Relaxed structures from a DFT study of interstitial H in MgZnO2 (Pmc21)

They can include metastable forms and reference structures, such as a clean host or a free molecule. Learned potentials proposed many of the starting structures, and made any amorphous part.

A periodic cell (HMg16O32Zn16, charge -1), relaxed in r2SCAN with forces of up to 0.14 eV/Å left:
65
Lattice="-6.5291 5.614 5.1527 -6.5291 5.614 -5.1527 -6.5291 -5.614 5.1527" pbc="T T T"
Mg -9.783 4.586 -2.563
Mg -6.546 4.666 -2.542
O -8.149 3.679 -1.987
O -4.893 3.772 -1.979
O -9.783 6.359 -1.837
Mg -12.991 0.9 -0.028
Mg -9.779 0.901 -0.024
Mg -6.579 0.896 -0.031
Mg -3.256 0.99 0.039
Zn -11.404 3.718 0.006
Zn -8.156 3.719 0.002
Zn -4.862 3.715 0.024
Mg -13.018 6.577 -0.016
Zn -11.411 9.335 0.048
Mg -9.781 6.519 0.082
O -4.985 1.813 0.473
O -11.386 1.83 0.578
O -8.175 1.834 0.579
O -13.039 4.691 0.579
O -6.523 4.691 0.581
O -11.405 7.457 0.646
O -13.051 10.289 0.647
O -9.78 4.64 0.665
H -3.253 2.687 1.895
Zn -14.83 1.909 2.531
Zn -4.742 1.916 2.528
Mg -9.781 -0.941 2.611
Mg -6.488 -0.945 2.611
Zn -11.448 1.853 2.567
Zn -8.107 1.852 2.566
Mg -13.025 4.645 2.555
Mg -9.783 4.644 2.623
Mg -6.543 4.649 2.555
Zn -14.694 7.413 2.562
Zn -11.423 7.485 2.638
O -4.887 -1.93 3.171
O -8.14 -1.841 3.171
O -13.111 0.948 3.157
O -9.778 0.948 3.159
O -6.446 0.949 3.162
O -11.411 3.735 3.174
O -8.154 3.735 3.176
O -16.317 6.445 3.151
O -13.055 6.502 3.156
O -9.782 6.521 3.204
O -14.601 3.797 3.253
O -4.965 3.804 3.253
Mg -13.074 0.961 5.132
Mg -9.782 0.996 5.123
Zn -8.176 -1.895 5.174
Zn -14.672 3.719 5.2
Zn -11.428 3.752 5.161
Zn -8.144 3.753 5.165
O -8.058 -3.799 5.624
O -9.783 -0.852 5.688
O -11.428 1.86 5.718
O -8.136 1.86 5.722
O -14.685 1.843 5.797
O -16.306 4.674 5.798
O -13.041 4.676 5.801
O -9.786 4.698 5.765
Mg -9.781 -1.099 7.692
Zn -11.403 1.808 7.709
Zn -14.674 1.874 7.789
O -13.039 0.893 8.31

A periodic cell (HMg40O80Zn40, charge -1), relaxed in r2SCAN:
161
Lattice="13.0582 0 0 6.5291 5.614 -10.3053 6.5291 11.228 5.1527" pbc="T T T"
Zn 11.425 7.537 -7.785
Mg 6.53 4.67 -7.702
Mg 9.799 4.681 -7.742
Mg 13.053 4.682 -7.743
Mg 16.322 4.669 -7.703
Zn 8.158 7.497 -7.728
Zn 14.692 7.496 -7.727
Zn 17.953 7.489 -7.714
Mg 9.774 10.275 -7.668
Mg 13.075 10.274 -7.666
Mg 16.323 10.275 -7.728
Mg 19.583 10.275 -7.729
O 6.53 6.542 -7.106
O 16.321 6.541 -7.106
O 9.81 6.553 -7.147
O 13.039 6.553 -7.147
O 11.424 9.382 -7.103
O 14.714 9.363 -7.103
O 17.953 9.373 -7.129
O 21.193 9.364 -7.104
O 16.311 12.15 -7.126
O 13.051 12.151 -7.067
O 19.594 12.15 -7.126
O 22.855 12.151 -7.069
Zn 11.429 3.761 -5.154
Mg 9.805 6.586 -5.175
Mg 13.046 6.586 -5.174
Mg 16.322 12.194 -5.152
Mg 19.587 12.193 -5.153
Zn 14.695 14.988 -5.15
Zn 17.95 14.988 -5.16
Zn 21.21 14.987 -5.153
Zn 4.897 3.731 -5.11
Zn 8.161 3.762 -5.142
Zn 14.695 3.762 -5.143
Mg 6.535 6.584 -5.124
Mg 16.316 6.584 -5.123
Zn 8.149 9.371 -5.131
Zn 11.421 9.369 -5.129
Zn 14.694 9.372 -5.129
Zn 17.95 9.361 -5.138
Mg 13.06 12.2 -5.11
Mg 22.849 12.201 -5.111
Zn 24.484 14.977 -5.122
O 9.799 4.716 -4.555
O 13.057 4.716 -4.555
O 8.185 7.489 -4.582
O 11.425 7.486 -4.558
O 14.665 7.489 -4.582
O 17.954 7.486 -4.553
O 17.955 13.105 -4.566
O 16.329 15.955 -4.56
O 19.576 15.954 -4.562
O 6.533 4.704 -4.549
O 16.32 4.704 -4.548
O 9.787 10.323 -4.527
O 13.057 10.323 -4.527
O 16.326 10.329 -4.532
O 19.577 10.328 -4.532
O 11.426 13.099 -4.525
O 14.702 13.108 -4.548
O 21.208 13.108 -4.549
O 13.062 15.924 -4.524
O 22.846 15.923 -4.526
Zn 4.899 1.783 -2.619
Zn 8.159 1.877 -2.566
Zn 11.43 1.872 -2.569
Zn 14.697 1.877 -2.569
Mg 6.502 4.664 -2.558
Mg 9.791 4.669 -2.577
Mg 13.062 4.67 -2.578
Mg 16.352 4.663 -2.559
Zn 8.207 7.512 -2.587
Zn 11.424 7.494 -2.568
Zn 14.646 7.511 -2.588
Mg 9.794 10.287 -2.561
Mg 13.057 10.286 -2.561
Mg 16.329 10.274 -2.562
Mg 19.58 10.273 -2.562
Zn 14.707 13.111 -2.56
Zn 17.961 13.108 -2.573
Zn 21.21 13.113 -2.561
Zn 17.956 7.445 -2.539
Zn 11.43 13.112 -2.537
O 4.898 3.628 -2.13
O 8.162 3.758 -1.986
O 11.427 3.755 -1.996
O 14.691 3.758 -1.987
O 9.812 6.535 -1.964
O 13.039 6.537 -1.965
O 6.606 6.574 -2.048
O 16.247 6.573 -2.048
O 8.167 9.393 -1.983
O 11.425 9.381 -1.981
O 14.685 9.393 -1.983
O 17.955 9.361 -1.977
O 9.784 12.159 -1.973
O 13.073 12.158 -1.972
O 16.335 12.154 -1.962
O 19.583 12.152 -1.963
O 11.426 14.993 -1.963
O 14.705 14.997 -1.984
O 17.956 14.995 -1.995
O 21.206 14.998 -1.985
H 4.898 5.535 -0.754
Zn 4.897 3.935 -0.069
Mg 9.798 0.946 0.006
Mg 13.055 0.946 0.006
Mg 3.281 1.003 -0.011
Mg 6.513 1.002 -0.012
Zn 8.187 3.737 0.016
Zn 11.426 3.743 -0.001
Zn 14.661 3.739 0.013
Mg 6.434 6.498 -0.037
Mg 16.42 6.498 -0.038
Mg 9.774 6.57 0.007
Mg 13.079 6.571 0.006
Zn 8.136 9.331 0.009
Zn 14.718 9.332 0.008
Zn 11.428 9.356 0.011
Zn 17.955 9.38 0.017
Mg 9.778 12.166 -0.002
Mg 13.077 12.167 -0.001
Mg 16.326 12.2 0.009
Mg 19.589 12.198 0.009
O 4.898 1.972 0.537
O 11.428 13.043 0.534
O 1.619 1.844 0.59
O 8.175 1.842 0.591
O 11.427 1.855 0.595
O 9.82 4.7 0.61
O 13.03 4.702 0.609
O 8.112 7.449 0.572
O 14.741 7.449 0.571
O 11.426 7.473 0.588
O 9.781 10.292 0.602
O 13.073 10.293 0.602
O 16.317 10.338 0.612
O 19.595 10.336 0.612
O 14.693 13.102 0.589
O 17.958 13.107 0.59
O 21.221 13.101 0.587
O 3.141 4.667 0.711
O 6.652 4.667 0.714
O 17.956 7.558 0.669
Zn 4.896 7.492 2.621
Zn 8.127 7.461 2.556
Zn 11.423 7.47 2.574
Zn 14.719 7.462 2.555
Mg 9.78 10.246 2.574
Mg 13.069 10.246 2.574
Mg 6.526 10.273 2.582
Mg 16.325 10.273 2.581
O 8.149 9.348 3.166
O 14.701 9.348 3.164
O 11.424 9.356 3.156
O 17.955 9.392 3.204
O 9.775 12.11 3.17
O 13.079 12.109 3.169
O 16.326 12.148 3.186
O 19.588 12.147 3.186

A periodic cell (HMg40O80Zn40, atomic moments summing to 0.7 μB), relaxed in r2SCAN:
161
Lattice="13.0582 0 0 6.5291 5.614 -10.3053 6.5291 11.228 5.1527" pbc="T T T"
Mg 6.53 4.651 -7.716
Mg 9.789 4.661 -7.737
Mg 13.061 4.66 -7.736
Mg 16.322 4.65 -7.717
Zn 8.16 7.486 -7.714
Zn 11.422 7.484 -7.729
Zn 14.681 7.486 -7.714
Zn 17.95 7.485 -7.711
Mg 9.792 10.268 -7.726
Mg 13.059 10.267 -7.727
Mg 16.324 10.27 -7.73
Mg 19.584 10.269 -7.73
O 6.527 6.528 -7.122
O 9.793 6.53 -7.122
O 13.051 6.529 -7.121
O 16.316 6.527 -7.123
O 11.425 9.365 -7.136
O 14.692 9.369 -7.133
O 17.954 9.367 -7.131
O 21.217 9.369 -7.133
O 13.059 12.138 -7.124
O 16.32 12.143 -7.126
O 19.585 12.142 -7.126
O 22.849 12.14 -7.124
Zn 11.424 3.793 -5.169
Mg 9.789 6.578 -5.15
Mg 13.061 6.575 -5.15
Mg 13.059 12.183 -5.152
Mg 16.323 12.185 -5.151
Mg 19.587 12.185 -5.151
Mg 22.852 12.184 -5.151
Zn 14.681 14.974 -5.154
Zn 17.95 14.975 -5.151
Zn 21.221 14.974 -5.153
Zn 4.896 3.746 -5.144
Zn 8.162 3.749 -5.149
Zn 14.69 3.749 -5.149
Mg 6.528 6.569 -5.149
Mg 16.321 6.57 -5.149
Zn 8.156 9.363 -5.142
Zn 11.422 9.361 -5.145
Zn 14.689 9.362 -5.143
Zn 17.95 9.361 -5.142
Zn 24.483 14.965 -5.132
O 8.158 7.479 -4.564
O 11.426 7.476 -4.566
O 14.691 7.478 -4.564
O 17.954 7.476 -4.564
O 11.427 13.081 -4.552
O 14.69 13.091 -4.564
O 17.956 13.092 -4.562
O 21.221 13.091 -4.564
O 16.315 15.925 -4.555
O 19.587 15.925 -4.554
O 6.529 4.697 -4.547
O 9.79 4.707 -4.547
O 13.06 4.705 -4.548
O 16.322 4.698 -4.547
O 9.791 10.312 -4.546
O 13.055 10.311 -4.546
O 16.32 10.313 -4.544
O 19.583 10.313 -4.544
O 13.055 15.923 -4.533
O 22.852 15.921 -4.534
Zn 11.424 1.801 -2.586
Zn 4.901 1.872 -2.57
Zn 8.146 1.879 -2.567
Zn 14.706 1.878 -2.568
Mg 9.798 4.639 -2.575
Mg 13.055 4.637 -2.576
Mg 6.527 4.666 -2.575
Mg 16.325 4.666 -2.574
Zn 8.165 7.476 -2.576
Zn 11.423 7.481 -2.578
Zn 14.678 7.476 -2.576
Zn 17.951 7.491 -2.574
Mg 9.797 10.271 -2.575
Mg 13.057 10.27 -2.574
Mg 16.318 10.268 -2.572
Mg 19.592 10.268 -2.573
Zn 11.433 13.09 -2.563
Zn 14.694 13.095 -2.573
Zn 17.96 13.101 -2.569
Zn 21.228 13.095 -2.572
O 11.426 3.696 -2.003
O 4.897 3.756 -1.988
O 8.155 3.761 -1.986
O 14.698 3.759 -1.986
O 6.526 6.538 -1.973
O 9.799 6.517 -1.973
O 13.047 6.515 -1.974
O 16.319 6.538 -1.973
O 8.168 9.358 -1.989
O 11.427 9.361 -1.983
O 14.684 9.358 -1.986
O 17.955 9.37 -1.984
O 9.798 12.141 -1.965
O 13.066 12.14 -1.965
O 16.326 12.143 -1.98
O 19.594 12.143 -1.98
O 11.426 14.974 -1.98
O 14.694 14.977 -1.984
O 17.954 14.992 -2.001
O 21.216 14.977 -1.985
Mg 3.264 0.957 0
Mg 6.531 0.957 0
Mg 9.786 0.956 0.032
Mg 13.068 0.958 0.032
Zn 4.902 3.746 0.002
Zn 8.165 3.745 0.002
Zn 11.429 3.725 -0.005
Zn 14.699 3.745 0.003
Mg 6.53 6.571 -0.001
Mg 9.797 6.56 0
Mg 13.056 6.558 0
Mg 16.324 6.57 0
Zn 8.182 9.349 0
Zn 14.674 9.346 0.005
Zn 11.43 9.355 0.009
Zn 17.957 9.359 0.005
Mg 9.794 12.183 0.007
Mg 13.062 12.183 0.006
Mg 16.321 12.186 -0.012
Mg 19.592 12.186 -0.013
O 17.957 13.141 0.531
O 1.642 1.867 0.607
O 4.898 1.862 0.587
O 8.154 1.867 0.606
O 11.426 1.852 0.607
O 3.271 4.698 0.606
O 6.533 4.698 0.605
O 9.804 4.687 0.6
O 13.056 4.684 0.599
O 8.167 7.468 0.587
O 11.428 7.47 0.586
O 14.686 7.465 0.588
O 17.956 7.477 0.59
O 9.801 10.31 0.607
O 13.057 10.31 0.609
O 16.302 10.3 0.59
O 19.611 10.3 0.589
O 11.428 13.09 0.591
O 14.696 13.092 0.594
O 21.218 13.092 0.593
H 17.955 11.403 1.715
Zn 4.897 7.472 2.582
Zn 8.157 7.482 2.579
Zn 11.423 7.479 2.578
Zn 14.689 7.481 2.58
Mg 6.523 10.28 2.584
Mg 9.792 10.272 2.581
Mg 13.058 10.271 2.582
Mg 16.328 10.278 2.585
O 17.955 9.345 3.187
O 8.158 9.364 3.162
O 11.424 9.361 3.164
O 14.693 9.363 3.162
O 9.802 12.146 3.181
O 13.053 12.144 3.181
O 16.276 12.155 3.222
O 19.633 12.156 3.222

A periodic cell (HMg16O32Zn16, charge +1), relaxed in r2SCAN with forces of up to 0.32 eV/Å left:
65
Lattice="-6.5291 5.614 5.1527 -6.5291 5.614 -5.1527 -6.5291 -5.614 5.1527" pbc="T T T"
Mg -6.505 4.627 -2.541
Mg -9.757 4.714 -2.536
O -8.155 3.739 -1.971
O -4.865 3.74 -1.966
O -9.79 6.556 -1.94
Mg -9.763 0.943 0.04
Mg -6.507 0.942 0.022
Mg -3.265 0.944 0.033
Zn -11.395 3.725 0.027
Zn -8.129 3.743 0.024
Zn -4.873 3.743 0.022
Mg -13.03 6.564 0.008
Mg -9.781 6.569 0.017
Zn -11.403 9.349 0.011
Mg -13.08 0.919 0.199
O -11.416 1.842 0.58
O -8.131 1.865 0.598
O -4.888 1.865 0.607
O -13.028 4.682 0.59
O -9.772 4.69 0.595
O -6.503 4.721 0.627
O -11.407 7.473 0.609
O -13.045 10.264 0.641
Mg -9.773 -0.965 2.573
Mg -6.507 -0.959 2.582
Zn -14.686 1.87 2.619
Zn -11.398 1.857 2.579
Zn -8.11 1.886 2.579
Zn -4.885 1.887 2.588
Mg -16.281 4.637 2.58
Mg -13.03 4.642 2.567
Mg -9.773 4.641 2.567
Mg -6.497 4.66 2.586
Zn -14.57 7.48 2.59
Zn -11.417 7.478 2.59
O -9.752 0.914 3.13
O -11.399 3.734 3.146
O -8.135 -1.873 3.175
O -4.869 -1.918 3.155
O -13.037 0.903 3.162
O -6.499 0.909 3.192
O -14.654 3.746 3.177
O -8.128 3.773 3.177
O -4.875 3.776 3.176
O -16.216 6.5 3.216
O -13.01 6.501 3.203
O -9.809 6.496 3.212
Mg -9.73 0.912 5.076
Mg -13.029 0.961 5.138
Zn -11.406 3.783 5.111
Zn -8.14 -1.883 5.17
Zn -14.669 3.746 5.157
Zn -8.153 3.735 5.165
O -11.36 1.856 5.677
O -8.179 -3.751 5.785
O -9.766 -0.919 5.762
O -8.15 1.847 5.757
O -14.661 1.851 5.755
O -16.301 4.678 5.762
O -13.031 4.678 5.769
O -9.781 4.679 5.797
Zn -10.85 2.059 7.487
Zn -14.851 1.914 7.7
H -12.648 1.758 8.413
O -13.169 0.947 8.465

A periodic cell (HMg16O32Zn16, charge +1), relaxed in r2SCAN with forces of up to 0.26 eV/Å left:
65
Lattice="-6.5291 5.614 5.1527 -6.5291 5.614 -5.1527 -6.5291 -5.614 5.1527" pbc="T T T"
Mg -6.524 4.655 -2.589
O -8.161 3.776 -1.996
O -4.885 3.776 -1.99
O -9.817 6.525 -1.949
Mg -9.776 0.965 -0.044
Mg -6.518 0.987 -0.003
Mg -3.248 0.972 -0.007
Zn -11.405 3.775 -0.026
Zn -8.156 3.762 -0.014
Zn -4.894 3.756 -0.003
Mg -13.035 6.579 0.008
Mg -9.794 6.58 0.02
Zn -11.418 9.367 -0.01
O -8.164 1.876 0.595
O -4.879 1.877 0.589
O -13.039 4.7 0.615
O -9.787 4.7 0.605
O -6.524 4.698 0.607
O -11.417 7.497 0.601
O -13.046 10.324 0.595
O -11.402 1.864 0.666
H -10.168 1.258 2.432
Mg -9.754 -1.067 2.54
Zn -7.958 1.952 2.543
Zn -11.974 2.174 2.492
Mg -6.51 -0.956 2.569
Mg -3.261 -0.944 2.571
Zn -14.793 1.88 2.576
Zn -4.873 1.886 2.572
Mg -9.784 4.68 2.57
Mg -6.511 4.679 2.575
Mg -13.1 4.783 2.579
Zn -14.706 7.53 2.55
Zn -11.413 7.501 2.583
O -9.642 0.861 3.139
O -14.676 3.766 3.143
O -8.122 -1.873 3.176
O -4.883 -1.873 3.155
O -13.142 0.904 3.207
O -6.478 0.906 3.195
O -11.463 3.847 3.169
O -8.152 3.775 3.166
O -4.884 3.765 3.155
O -16.321 6.548 3.151
O -9.783 6.548 3.178
O -13.073 6.614 3.186
Mg -6.514 -4.662 5.123
Zn -14.681 3.758 5.139
Zn -8.146 -1.86 5.159
Mg -13.076 0.954 5.18
Mg -9.791 0.976 5.161
Zn -11.427 3.786 5.176
Zn -8.152 3.764 5.16
O -9.782 -0.896 5.728
O -14.693 1.885 5.745
O -11.427 1.882 5.685
O -8.155 1.87 5.71
O -16.314 4.719 5.743
O -13.062 4.725 5.749
O -9.786 4.713 5.75
O -8.131 -3.746 5.75
Mg -9.791 -0.94 7.705
Zn -14.676 1.867 7.729
Zn -11.414 1.878 7.68
O -13.031 0.935 8.316

A periodic cell (HMg16O32Zn16, charge +1), relaxed in HSE06:
65
Lattice="-6.5291 5.614 5.1527 -6.5291 5.614 -5.1527 -6.5291 -5.614 5.1527" pbc="T T T"
Mg -6.565 4.63 -2.611
O -9.843 6.5 -2.07
O -8.182 3.719 -2.009
O -4.932 3.716 -2.009
Zn -11.458 9.498 -0.162
Mg -9.776 6.511 -0.104
Mg -9.836 0.95 -0.034
Zn -11.46 3.709 -0.01
Zn -8.206 3.717 -0.029
Zn -4.932 3.824 0.036
Mg -6.648 0.872 0.072
Mg -3.211 0.869 0.074
O -11.474 7.492 0.348
O -4.929 1.826 0.422
O -11.459 1.834 0.58
O -8.227 1.851 0.583
O -13.087 4.687 0.57
O -9.834 4.691 0.575
O -6.586 4.688 0.571
O -13.083 10.291 0.561
H -11.533 7.675 1.286
Mg -9.828 -0.985 2.542
Zn -4.931 1.844 2.48
Mg -13.088 4.63 2.547
Mg -6.592 4.646 2.534
Mg -6.561 -1.028 2.554
Mg -3.301 -1.025 2.564
Zn -11.461 1.842 2.564
Zn -14.697 1.852 2.564
Zn -8.227 1.854 2.558
Mg -9.83 4.625 2.552
Zn -14.719 7.457 2.556
O -4.93 3.729 3.043
O -8.208 -1.894 3.142
O -6.553 0.883 3.069
O -14.719 3.727 3.144
O -11.461 3.73 3.141
O -8.198 3.726 3.147
O -16.349 6.503 3.149
O -4.932 -1.902 3.163
O -13.09 0.88 3.161
O -9.831 0.88 3.158
O -13.108 6.486 3.22
O -9.796 6.478 3.225
Zn -11.448 7.428 3.338
Mg -6.631 0.887 5.029
Mg -6.553 -4.664 5.123
Zn -8.188 -1.901 5.124
Mg -13.096 0.949 5.13
Mg -9.827 0.948 5.128
Zn -14.732 3.705 5.124
Zn -11.458 3.701 5.125
Zn -8.189 3.704 5.128
O -8.164 -3.765 5.741
O -9.806 -0.927 5.723
O -14.749 1.826 5.721
O -11.461 1.825 5.726
O -8.175 1.824 5.719
O -13.099 4.623 5.746
O -16.364 4.678 5.713
O -9.82 4.624 5.754
Mg -9.797 -0.969 7.686
Zn -14.724 1.843 7.709
Zn -11.458 1.838 7.708
O -13.095 0.89 8.306

A periodic cell (HMg16O32Zn16, net moment 1 μB), relaxed in HSE06 with forces of up to 0.11 eV/Å left:
65
Lattice="-6.5291 5.614 5.1527 -6.5291 5.614 -5.1527 -6.5291 -5.614 5.1527" pbc="T T T"
Mg -9.79 4.653 -2.573
Mg -6.527 4.653 -2.573
O -8.158 3.748 -1.984
O -4.896 3.75 -1.991
O -9.794 6.529 -1.988
Mg -13.052 0.955 0.025
Mg -9.793 0.961 -0.004
Mg -6.523 0.961 -0.003
Mg -3.264 0.954 0.025
Zn -11.437 3.733 -0.006
Zn -8.158 3.741 0.002
Zn -4.879 3.733 -0.006
Mg -9.8 6.573 -0.02
Zn -11.425 9.359 0
O -11.418 1.862 0.598
O -8.158 1.861 0.59
O -4.898 1.862 0.598
O -13.06 4.691 0.593
O -9.807 4.691 0.585
O -6.509 4.691 0.585
O -11.425 7.473 0.586
O -13.055 10.304 0.607
H -8.158 5.779 1.661
Mg -9.79 -0.97 2.571
Mg -6.526 -0.97 2.571
Zn -14.687 1.874 2.589
Zn -11.411 1.866 2.582
Zn -8.158 1.858 2.578
Zn -4.905 1.867 2.582
Mg -13.054 4.655 2.568
Mg -9.79 4.658 2.58
Mg -6.526 4.658 2.58
Zn -14.687 7.48 2.579
Zn -11.434 7.484 2.575
O -8.158 -1.892 3.153
O -4.892 -1.864 3.162
O -13.051 0.915 3.165
O -9.786 0.903 3.179
O -6.53 0.903 3.179
O -11.424 3.748 3.165
O -8.158 3.733 3.177
O -4.893 3.748 3.166
O -14.687 3.759 3.16
O -16.316 6.527 3.175
O -13.058 6.527 3.176
O -9.825 6.536 3.209
Zn -8.158 -1.884 5.145
Mg -13.045 0.959 5.133
Zn -14.687 3.781 5.142
Mg -9.786 0.951 5.151
Mg -6.53 0.951 5.151
Zn -11.421 3.745 5.152
Zn -8.158 3.74 5.163
O -9.785 -0.923 5.746
O -14.687 1.892 5.693
O -11.42 1.859 5.738
O -8.158 1.857 5.746
O -8.158 -3.756 5.754
O -16.324 4.704 5.751
O -13.051 4.704 5.751
O -9.79 4.69 5.76
Mg -9.791 -0.959 7.72
Zn -14.687 1.837 7.73
Zn -11.411 1.871 7.727
O -13.02 0.922 8.362

A periodic cell (HMg16O32Zn16, charge -1), relaxed in HSE06:
65
Lattice="-6.5291 5.614 5.1527 -6.5291 5.614 -5.1527 -6.5291 -5.614 5.1527" pbc="T T T"
Mg -9.8 4.632 -2.566
Mg -6.524 4.632 -2.566
O -8.162 3.735 -1.97
O -9.814 6.502 -1.982
O -4.905 3.752 -1.932
Mg -13.031 0.943 -0.003
Mg -9.695 0.885 -0.028
Mg -6.628 0.885 -0.028
Mg -3.293 0.943 -0.002
Zn -11.395 3.726 0.046
Zn -4.928 3.726 0.045
Zn -8.162 3.781 0.022
Mg -9.776 6.614 -0.012
Zn -11.447 9.353 0.005
Mg -13.054 6.556 0.06
O -11.376 1.832 0.586
O -4.947 1.832 0.586
O -13.048 4.672 0.62
O -9.789 4.745 0.618
O -6.535 4.745 0.618
O -11.418 7.475 0.578
O -13.075 10.303 0.615
O -8.162 1.957 0.675
Zn -14.691 1.78 2.539
Zn -11.404 1.853 2.572
Zn -8.162 1.884 2.63
Zn -4.92 1.853 2.572
Mg -16.298 4.653 2.604
Mg -13.084 4.653 2.604
Mg -9.793 4.675 2.586
Mg -6.531 4.675 2.586
Zn -14.691 7.436 2.628
Zn -11.38 7.513 2.564
Mg -9.807 -0.947 2.656
Mg -6.517 -0.947 2.656
O -14.691 3.624 3.042
O -16.404 6.564 3.108
O -12.978 6.564 3.108
O -8.162 -1.851 3.216
O -4.89 -1.863 3.221
O -13.039 0.888 3.171
O -9.786 0.93 3.243
O -6.537 0.93 3.243
O -11.423 3.748 3.16
O -4.9 3.748 3.161
O -8.162 3.779 3.195
O -9.771 6.546 3.177
H -14.691 5.545 4.401
Mg -13.077 1 5.141
Zn -14.691 3.923 5.105
Zn -8.162 -1.897 5.209
Mg -9.798 0.942 5.213
Zn -11.406 3.739 5.158
Zn -8.162 3.733 5.176
O -8.162 -3.803 5.706
O -11.434 1.861 5.73
O -14.691 1.963 5.71
O -9.805 -0.941 5.773
O -8.162 1.854 5.775
O -9.778 4.689 5.768
O -16.442 4.666 5.876
O -12.939 4.666 5.876
Zn -14.691 1.911 7.702
Zn -11.473 1.9 7.717
O -13.082 0.932 8.33

A periodic cell (HMg16O32Zn16, charge +1), relaxed in DD-RSH-CAM with forces of up to 0.12 eV/Å left:
65
Lattice="-6.5291 5.614 5.1527 -6.5291 5.614 -5.1527 -6.5291 -5.614 5.1527" pbc="T T T"
Mg -6.563 4.639 -2.605
O -9.836 6.506 -2.062
O -8.185 3.724 -2.015
O -4.931 3.722 -1.997
Zn -11.459 9.498 -0.168
Mg -9.769 6.495 -0.105
Mg -9.837 0.939 -0.026
Zn -11.461 3.714 -0.013
Zn -8.203 3.716 -0.029
Zn -4.932 3.829 0.046
Mg -6.648 0.86 0.07
Mg -3.209 0.856 0.076
O -11.473 7.483 0.32
O -4.928 1.823 0.415
O -11.46 1.834 0.57
O -8.224 1.843 0.574
O -13.091 4.684 0.577
O -9.832 4.685 0.579
O -6.588 4.687 0.58
O -13.08 10.283 0.568
H -11.526 7.668 1.245
Mg -9.828 -0.976 2.544
Zn -4.931 1.84 2.486
Mg -6.593 4.659 2.536
Mg -6.561 -1.016 2.554
Mg -3.302 -1.012 2.561
Zn -11.461 1.842 2.559
Zn -14.694 1.854 2.56
Zn -8.229 1.854 2.552
Mg -13.085 4.64 2.553
Mg -9.832 4.639 2.554
Zn -14.721 7.456 2.555
O -4.931 3.736 3.035
O -8.207 -1.892 3.138
O -6.559 0.888 3.075
O -14.72 3.734 3.138
O -11.459 3.732 3.137
O -8.199 3.73 3.138
O -4.931 -1.899 3.154
O -13.089 0.884 3.168
O -9.832 0.884 3.166
O -16.35 6.509 3.161
O -13.113 6.489 3.23
O -9.797 6.483 3.238
Zn -11.452 7.431 3.358
Mg -6.635 0.872 5.027
Mg -6.553 -4.676 5.129
Zn -8.189 -1.902 5.124
Mg -13.095 0.939 5.132
Mg -9.828 0.939 5.131
Zn -14.732 3.705 5.123
Zn -11.459 3.705 5.125
Zn -8.187 3.704 5.124
O -8.165 -3.773 5.734
O -9.804 -0.928 5.731
O -14.748 1.822 5.712
O -11.461 1.824 5.717
O -8.173 1.819 5.71
O -16.367 4.671 5.718
O -13.102 4.622 5.753
O -9.817 4.62 5.758
Mg -9.798 -0.955 7.687
Zn -14.726 1.84 7.709
Zn -11.459 1.834 7.706
O -13.096 0.894 8.316

A periodic cell (HMg16O32Zn16, net moment 1 μB), relaxed in DD-RSH-CAM:
65
Lattice="-6.5291 5.614 5.1527 -6.5291 5.614 -5.1527 -6.5291 -5.614 5.1527" pbc="T T T"
Mg -9.791 4.661 -2.572
Mg -6.526 4.661 -2.572
O -8.158 3.754 -1.989
O -4.89 3.755 -1.999
O -9.793 6.531 -1.974
Mg -13.054 0.943 0.018
Mg -9.792 0.95 -0.001
Mg -6.525 0.95 -0.001
Mg -3.262 0.943 0.018
Zn -11.441 3.731 -0.009
Zn -8.158 3.74 0.001
Zn -4.875 3.731 -0.009
Mg -13.056 6.56 0
Mg -9.797 6.559 -0.01
Zn -11.425 9.358 -0.001
O -11.421 1.853 0.591
O -8.158 1.855 0.585
O -4.895 1.853 0.591
O -13.059 4.693 0.605
O -9.815 4.679 0.588
O -6.501 4.679 0.588
O -11.422 7.469 0.582
O -13.055 10.302 0.613
H -8.158 5.714 1.573
Mg -9.789 -0.949 2.574
Mg -6.528 -0.949 2.574
Zn -14.687 1.871 2.585
Zn -11.419 1.871 2.579
Zn -8.158 1.857 2.579
Zn -4.897 1.871 2.579
Mg -13.051 4.665 2.575
Mg -9.782 4.67 2.58
Mg -6.535 4.67 2.58
Zn -14.687 7.48 2.58
Zn -11.428 7.481 2.577
O -8.158 -1.864 3.158
O -4.897 -1.858 3.153
O -13.052 0.917 3.178
O -9.793 0.914 3.184
O -6.523 0.914 3.185
O -8.158 3.732 3.177
O -14.687 3.763 3.152
O -11.417 3.758 3.16
O -4.899 3.758 3.16
O -16.317 6.531 3.182
O -13.058 6.531 3.182
O -9.812 6.543 3.208
Mg -13.048 0.945 5.143
Zn -14.687 3.772 5.142
Zn -8.158 -1.874 5.152
Mg -9.789 0.946 5.153
Zn -11.421 3.744 5.152
Zn -8.158 3.736 5.164
O -8.158 -3.756 5.744
O -8.158 1.848 5.743
O -14.687 1.881 5.707
O -11.423 1.855 5.735
O -9.786 -0.921 5.758
O -16.323 4.699 5.758
O -13.051 4.698 5.758
O -9.791 4.688 5.765
Mg -9.795 -0.949 7.727
Zn -14.687 1.867 7.747
Zn -11.417 1.868 7.729
O -13.033 0.929 8.361
